Computed values

Within GGA-PBE, the (010) Co$_{4}$ZrCaSi$_{4}$ surface (space group C2/m, monoclinic) (thickness t = 5.7 Å) is found to have a work function of 4.2 eV.